monoclinic gadolinium niobate (C2/c), Cu$_\text{Nb}$, 1/4 substitution
functional: HISS
computed electronic gap between occupied and empty levels: 2.332 eV
total spin moment per cell: 26 μ_B
largest local magnetic moment (spin contribution): 6.937 μ_B

trigonal CsCrVCl$_{6}$ (P312)
functional: HSE06
computed electronic gap between occupied and empty levels: 1.891 eV
largest local magnetic moment (spin contribution): 2.945 μ_B

monoclinic K$_{2}$CdN$_{12}$ (C2/m), V$_\text{N}^{0}$ (site 5 of 6), supercell of 45 atoms
functional: DD-r2SCANH
computed electronic gap between occupied and empty levels: 3.323 eV
total spin moment per cell: 1 μ_B
largest local magnetic moment (spin contribution): 0.246 μ_B

rhombohedral CdRhF$_{6}$ (R-3), O$_\text{i}^{0}$, supercell of 32 atoms
functional: HSE06
computed electronic gap between occupied and empty levels: 2.204 eV
total spin moment per cell: 4 μ_B
largest local magnetic moment (spin contribution): 0.688 μ_B